DFT results

Compound, Space group, Case, Functional, Remark, Result
tetragonal LaPd6In, "P4/mmm, tetragonal", "neutral palladium-site vacancy (VPd) (next to 4 La and 8 Pd), 32-atom simulation cell, with respect to the elemental phases", SCAN+rVV10, doubtful: it includes the strain energy of another functional's geometry, energy of formation 1.3 eV
ScIr2Ga4, R-3m, "Zn substituting for Ga (10-fold site), 1 in 16", HSE06, -, DOS near E_F (about ±0.4 eV) 0.360 states/eV per atom
rhombohedral Li3VS3Se, "R3m, rhombohedral", -, SCAN, doubtful, reciprocal of the direction-averaged inverse hole effective mass 1.874 m₀
TlHfS2F, P21/m, "(010) surface, 3.6 Å film", HSE12, -, calculated direct band gap 3.324 eV
MgZrRhZn, F-43m, "Cd substituting for Mg, 1 in 8", PBEsol, -, DOS near E_F (about ±0.4 eV) 0.649 states/eV per atom
monoclinic In4AlPSb4, "Cm, monoclinic", "substitutional tin on the indium site (SnIn) (site 2 of 4), 1 out of 12", SevenNet-0 (machine-learned potential), -, substitution energy 0.3 eV
orthorhombic Zr3Mn3Ir3Si2Ge, "Imm2, orthorhombic", -, PBEsol, -, "speed of sound (longitudinal, polycrystalline) 5.505 km/s; v_t (polycrystal) 2.730 km/s; elastic Debye temperature θ_D 376.4 K"
tetragonal Ag2InBS4 (100), "I-4, tetragonal", thickness t = 13.9 Å, PBEsol, -, CBM depth below vacuum 3.8 eV
6H-Ba4Ta2O9, "P6_3/m, hexagonal", "substitutional bromine on the oxygen site (BrO) (4-fold site), 1 out of 18", vdW-DF2, "doubtful: differences from other cells or methods may come from unequal k-meshes, smearings or other settings", maximum atom-resolved spin moment 0.551 μ_B
orthorhombic WSSe, "Pmma, orthorhombic", "sheet, 1 layer thick", r²SCAN+D3(BJ), -, heat of formation -0.7 eV/atom
trigonal Sc2Hf3N4 (10-11), "P-3m1, trigonal", thickness t = 5.4 Å, PET-OMAD-S (machine-learned potential), -, specific surface energy 2.3 J/m^2
Mo2CrIr5, Amm2, "neutral C interstitial, 32-atom cell, from the pure elements", r²SCAN+rVV10, doubtful: it includes the strain energy of another functional's geometry, energy of formation 1.6 eV
trigonal La2Pd6B, "P-3m1, trigonal", "neutral palladium on the lanthanum site (PdLa), 27-atom simulation cell, with respect to the elemental phases", vdW-DF-cx, doubtful: it includes the strain energy of another functional's geometry, energy of formation 3.1 eV
monoclinic Zr2PtGeSi, "C2/m, monoclinic", -, PET-OMat-S (machine-learned potential), -, compression modulus 151 GPa
monoclinic V2Se3, "C2/m, monoclinic", "sheet, 2L", rev-vdW-DF2, "doubtful: the average over energy may be far from the value at the Fermi level itself, and can even change the other way", DOS near E_F (about ±0.2 eV) 0.432 states/eV per atom
RbTl3Ta2S2Br10, Pmm2, -, TPSS, -, effective mass of electrons 1.06 m₀
tetragonal MgSc2Zn, "P4mm, tetragonal", "substitutional gallium on the zinc site (GaZn), 1 out of 8", OFR2, doubtful: it includes the strain energy of another functional's geometry, substitution energy -0.4 eV
gamma-GaSe, "R3m, rhombohedral", "substitutional zirconium on the gallium site (ZrGa) (site 1 of 2), 1 out of 14", DD-r²SCANH, -, total spin moment per cell 1 μ_B; maximum atom-resolved spin moment 0.497 μ_B
tetragonal Mg2LaZn4 (100), "I4/mmm, tetragonal", thickness t = 10.4 Å, r²SCAN, doubtful, DOS near E_F (about ±0.2 eV) 0.450 states/eV per atom
orthorhombic MnFe3PtPd, "Pmm2, orthorhombic", -, PET-OMat-S (machine-learned potential), doubtful: the cell is unstable against strain in DFT, "G_H 90.41 GPa; modulus of elasticity (Hill average) 242.4 GPa; Poisson's ratio ν_H in the Hill approximation 0.341; speed of sound (longitudinal, polycrystalline) 5.730 km/s; v_t (polycrystal) 2.816 km/s; elastic Debye temperature θ_D 403.3 K"
tetragonal TaNb2W3 (110), "P4/mmm, tetragonal", thickness t = 9.1 Å, vdW-DF-cx, -, DOS near E_F (about ±0.2 eV) 0.809 states/eV per atom
rhombohedral MgZn6S7, "R3m, rhombohedral", "neutral zinc-site vacancy (VZn) (site 4 of 6), 42-atom simulation cell, with respect to the elemental phases", r²SCAN, -, energy of formation 4.7 eV
orthorhombic Ta2Ti3C5 (010), "Immm, orthorhombic", thickness t = 8.7 Å, PBEsol, -, specific surface energy 1.8 J/m^2
monoclinic AlGaSeSTe, "Cc, monoclinic", -, MS-PBEl, doubtful: it includes the strain energy of another functional's geometry, "energy of mixing ΔE_mix (reference states: Ga2SeSTe and Al2SeSTe, both in space group Cc) 8.683 meV per atom"